Compound, System, Method, Remark, Core-level Bi 4f7/2 binding-energy shift (relative to Bi bonded to 3 C in gaseous BiMe3) [eV]
gaseous tris(dimethylamido)bismuth (Bi(NMe2)3), "Bi atom (bonded to 3 N), isolated molecule", HSE06 ΔSCF on r2SCAN+rVV10 geometries, "its lab check passed, but lacked some of these elements", 0.47
gaseous tris(tert-butoxo)bismuth (Bi(OtBu)3), "Bi atom (bonded to 3 O), isolated molecule", HSE06 ΔSCF on r2SCAN+rVV10 geometries, "its lab check passed, but lacked some of these elements", 1.32